Calculated properties

When monoclinic Ba3Au2Ge4 (C2/m) is calculated with r²SCAN, the rigidity modulus is 29.8 GPa, the tensile modulus is 75.1 GPa, the Poisson's coefficient ν is 0.26, the density ρ is 7.16 g/cm³, the bulk modulus under hydrostatic loading is 51.3 GPa and the elastic anisotropy (universal index) is 0.13.

We ran r2SCAN shifted to the HSE06 gap on orthorhombic K3GaH6 (Cmc2_1) and found that its direct absorption onset at α = 1 μm⁻¹ is 4.59 eV, its calculated E_onset − E_g is 0.16 eV, its direct absorption onset at α = 10 μm⁻¹ is 4.86 eV, its absorption coefficient at 589 nm from direct transitions is 0.00 per μm and its photovoltaic efficiency limit of a 0.5 μm film from direct optical transitions is 0.0 %.

We ran HSE on monoclinic TlCrGeS3 (P2_1/m) and found that its calculated direct gap E_g^dir is 1.12 eV.

We ran r²SCAN on orthorhombic Fe5Ir (Cmmm) and found that its mean Bader charge on iron atoms is 0.25 e and its mean Bader charge on iridium atoms is -1.23 e.

When monoclinic KLiCrCl6 (C2) is calculated with r2SCAN+U+rVV10, the Curie temperature is 42 K, the magnetic ordering temperature in the mean-field approximation is 70 K, the asymptotic Curie temperature is 70 K, the spin wave (SW) bandwidth W_SW is 30 meV, the spin-wave stiffness constant D is 61 meV Å² and the exchange stiffness constant A_ex is 0.21 pJ/m.

When tetragonal Rb4TlBr5 (I4/m) is calculated with r2SCAN with spin–orbit coupling, the hole-band spin splitting is 0.00 meV, the valence-band spin-splitting constant is 0.00 eV Å, the spin splitting of the conduction band is 0.00 meV and the conduction-band spin-splitting constant α is 0.00 eV Å.

We ran r2SCAN+U on orthorhombic TlMnCl3 (Pnma) and found that its hole effective mass along the a axis is 2.7 m_e, its c-axis hole effective mass is 2.8 m_e and its m_h* (∥ b) is 3.9 m_e.

When hexagonal MoO3 (P6/mmm) is calculated with r²SCAN, the calculated band gap is 0.23 eV. When MoO3 (Pnma) is measured, the band gap is 2.9 eV (direct).

We ran r²SCAN on YPd7Sb2 (I4/mmm) and found that its volume-specific absorption cross-section σ_abs/V of a small sphere in H₂O (400–700 nm) is 16 μm²/μm³ and its volume-specific absorption cross-section σ_abs/V of a small sphere in H₂O (700–1350 nm) is 5.5 μm²/μm³.

We ran r²SCAN on orthorhombic Ir5In3 (Cmmm) and found that its calculated SOC-corrected band gap is 0.00 eV.

We ran r²SCAN on monoclinic AuSn4SeS2 (P2/m) (remark: metallic, and in good metals electrons carry most of the heat) and found that its K/μ is 2.72, its longitudinal acoustic velocity is 3.54 km/s, its transverse acoustic velocity is 1.76 km/s, its mean sound speed is 1.97 km/s, its T_D is 203 K and its amorphous limit of the lattice thermal conductivity is 0.47 W/m-K.

We ran r²SCAN on tetragonal CaMgAl3 (I-4m2) and found that its average Bader volume of Ca is 15.6 Å3, its average Bader volume of Mg is 7.3 Å3 and its average Bader volume of Al is 29.5 Å3.